Si-O bond breaking by H3PO4(aq) in SiO2 modeled as a Si(OH)3-OSi(OH)3 cluster, 3 additional explicit water molecules, 1 M etchant, associative mechanism | ωB97M-V/SMD//B3LYP-D4 (remark: this method missed its lab check; the change with temperature is unreliable) | activation free energy at 80 °C (largest rise from the reactants or any earlier minimum): 87.2 kJ/mol | lg(k/s⁻¹) per bond from Eyring theory at 80 °C and c(etchant) = 1 mol/L: 0.0 | activation free energy at 160 °C (largest rise from the reactants or any earlier minimum): 105.3 kJ/mol | lg(k/s⁻¹) per bond from Eyring theory at 160 °C and c(etchant) = 1 mol/L: 0.3